First-principles data

[HSE06 on r²SCAN geometries] amorphous multicomponent oxide with In, Ga and Zn cations in a mole ratio of 4:1:1, H atom (of a hydroxyl; nearest O at 1.012 and 1.62 Å; its O has Zn at 2.10 Å (which has 4 O), In at 2.17 Å (5 O), In at 2.27 Å (5 O)) at an O vacancy holding two H (charge +2; as one H on metal and a hydroxyl; the missing O was bonded to 3 In and 1 Zn; nearest metals Zn at 1.9 Å, In at 2.1 Å, In at 2.2 Å, In at 2.4 Å and In at 3.6 Å) (remark: such values missed their lab check, which had only other elements; a learned potential made the glass): ²H quadrupole coupling constant C_Q = 0.165 MHz, quadrupolar asymmetry parameter η_Q = 0.04